DFT results

Within LAK ΔSCF on r2SCAN geometries, the O atom (of those within 4 Å) whose 1s level changes most at an O vacancy (charge +2) in amorphous InGaZnO4 of low density (4.75 g/cm³) (remark: not checked against measurements; a learned potential made the glass; without the cell's charged background, about 0.2 eV higher per unit of positive charge; some sites aren't minima in HSE06; some sites include a lasting rearrangement of the glass) is found to have a core-level O 1s binding-energy shift (relative to its element's mean in the defect-free film, mean over the 4 sites where it's bonded to 1 In and 2 Ga) of 0.90 eV and a core-level O 1s binding-energy shift (relative to its element's mean in the defect-free film, mean over the 5 sites where it's bonded to 1 In, 1 Ga and 1 Zn) of 0.58 eV.